Calculated properties

| crystal | space group | system | method | remark | result | experimental value |
|---|---|---|---|---|---|---|
| rocksalt magnesium monoxide | - | As interstitial, q = +3, defect density 1×10²⁰ cm⁻³, without phonon-carrier scattering | HSE06 (partly with r²SCAN force constants) + T-matrix and Boltzmann transport | the same calculation in r2SCAN missed its lab check on dopants that give free carriers; the defect's scattering is probably a little low | κ_lat(200 K) 38.8 W m⁻¹ K⁻¹; κ_lat(400 K) 24.0 W m⁻¹ K⁻¹; κ_lat(600 K) 17.3 W m⁻¹ K⁻¹ | - |
| ZnInGaO4 | R3m | Ta on Zn's site, ordered model, charge +3, no free-carrier scattering, 1e20 defects/cm³, averaged over directions | PBEsol (partly with r²SCAN force constants) + T-matrix and Boltzmann transport | the same calculation in r2SCAN missed its lab check on dopants that give free carriers; the defect's scattering is probably a little low; the real, disordered material conducts heat much less well | κ_lat(200 K) 24.0 W m⁻¹ K⁻¹; κ_lat(400 K) 12.0 W m⁻¹ K⁻¹; κ_lat(600 K) 8.10 W m⁻¹ K⁻¹ | - |
| diamond (carbon) | - | N interstitial, charge 0, 1 unpaired e⁻, defect conc. 1E20/cm³ | HSE06 (partly with r²SCAN force constants) + T-matrix and Boltzmann transport | the same calculation in r2SCAN missed its lab check; leaves out scattering by the defect's spin or reorientation; from a small supercell, whose images affect the defect strongly | κ_lat(200 K) 2040 W m⁻¹ K⁻¹; κ_lat(400 K) 707 W m⁻¹ K⁻¹; κ_lat(600 K) 546 W m⁻¹ K⁻¹ | - |
| 3C-carborundum | F-43m, no. 216 | Ge substituting for C, q = +2, S = 2/2, without phonon–carrier scattering, n_def = 1×10²⁰ cm⁻³ | PBEsol (partly with r²SCAN force constants) + T-matrix and Boltzmann transport | the same calculation in r2SCAN missed its lab check on dopants that give free carriers; the defect's scattering is probably a little low; leaves out scattering by the defect's spin or reorientation; may not be converged in the phonon mesh; rough, as its electronic state depends on the k-points | κ_lat(200 K) 241 W m⁻¹ K⁻¹; κ_lat(400 K) 137 W m⁻¹ K⁻¹; κ_lat(600 K) 99.6 W m⁻¹ K⁻¹ | - |
| bixbyite In2O3 | Ia-3 | Sr on In's site, S6-symmetric In site, charge -1, no free-carrier scattering, 1e20 defects/cm³ | r²SCAN + T-matrix and Boltzmann transport | this method missed its lab check on dopants that give free carriers; the defect's scattering is probably a little low | κ_lat(200 K) 20.0 W m⁻¹ K⁻¹; κ_lat(400 K) 8.96 W m⁻¹ K⁻¹; κ_lat(600 K) 6.03 W m⁻¹ K⁻¹ | - |
| alpha-germanium | - | substitutional Rh, q = -1, defect density 1×10²⁰ cm⁻³, without phonon-carrier scattering | PBEsol (partly with r²SCAN force constants) + T-matrix and Boltzmann transport | the same calculation in r2SCAN missed its lab check on dopants that give free carriers; rough, as its electronic state depends on the k-points; the host's gap nearly or wholly closes in this functional; the force constants are rough; sensitive to a small gap between the defect's levels | κ_lat(200 K) 21.9 W m⁻¹ K⁻¹; κ_lat(400 K) 14.5 W m⁻¹ K⁻¹; κ_lat(600 K) 10.9 W m⁻¹ K⁻¹ | - |
| wurtzite aluminium nitride | P6_3mc, no. 186 | C interstitial, q = -2, defect density 1×10²⁰ cm⁻³, without phonon-carrier scattering, orientational average | r²SCAN + T-matrix and Boltzmann transport | this method missed its lab check on dopants that give free carriers; the defect's scattering is probably a little low | κ_lat(200 K) 206 W m⁻¹ K⁻¹; κ_lat(400 K) 111 W m⁻¹ K⁻¹; κ_lat(600 K) 80.0 W m⁻¹ K⁻¹ | - |
| monoclinic gallium sesquioxide | - | Mg substituting for Ga, octahedral Ga site, -1 charge state, free-carrier scattering neglected, defect concentration 1×10²⁰ cm⁻³, directionally averaged | HSE06 (partly with r²SCAN force constants) + T-matrix and Boltzmann transport | the same calculation in r2SCAN missed its lab check on dopants that give free carriers; the defect's scattering is probably a little low | κ_lat(200 K) 25.7 W m⁻¹ K⁻¹; κ_lat(400 K) 11.3 W m⁻¹ K⁻¹; κ_lat(600 K) 7.39 W m⁻¹ K⁻¹ | - |
| zincblende indium monophosphide | F-43m, no. 216 | - | HSE06 (partly with r²SCAN force constants) + Boltzmann transport (3- and 4-phonon and isotope scattering) | only informally compared with measurements | κ_lat(200 K) 126 W m⁻¹ K⁻¹; κ_lat(300 K) 71.7 W m⁻¹ K⁻¹; κ_lat(400 K) 47.3 W m⁻¹ K⁻¹; κ_lat(600 K) 26.9 W m⁻¹ K⁻¹ | thermal conductivity = 68 W/(m K) (cubic, 300 K) |
| zincblende GeSi | - | Se substituting for Ge, ordered cell, 1 × 10²⁰ defects per cm³, each with charge +1 and 1 unpaired spin, no phonon scattering by free carriers | r²SCAN + T-matrix and Boltzmann transport | this method missed its lab check on dopants that give free carriers; leaves out scattering by the defect's spin or reorientation; the real, disordered material conducts heat much less well | κ_lat(200 K) 52.4 W m⁻¹ K⁻¹; κ_lat(400 K) 32.6 W m⁻¹ K⁻¹; κ_lat(600 K) 25.0 W m⁻¹ K⁻¹ | - |
| monoclinic HfO2 | P21/c | Be on Hf's site, charge -2, Be relaxed off the site, like an interstitial beside a vacancy, no free-carrier scattering, 1e20 defects/cm³, averaged over directions | r²SCAN + T-matrix and Boltzmann transport | this method missed its lab check on dopants that give free carriers; the defect's scattering is probably a little low; the host's anharmonic force constants fit less well than usual | κ_lat(200 K) 13.9 W m⁻¹ K⁻¹; κ_lat(400 K) 7.76 W m⁻¹ K⁻¹; κ_lat(600 K) 5.56 W m⁻¹ K⁻¹ | - |
| zinc-blende BP | F-43m | Cr on B's site, neutral, 3 unpaired electrons, 1e20 defects/cm³ | r²SCAN + T-matrix and Boltzmann transport | this method missed its lab check; leaves out scattering by the defect's spin or reorientation; rough, as its electronic state depends on the k-points | κ_lat(200 K) 116 W m⁻¹ K⁻¹; κ_lat(400 K) 79.2 W m⁻¹ K⁻¹; κ_lat(600 K) 62.9 W m⁻¹ K⁻¹ | - |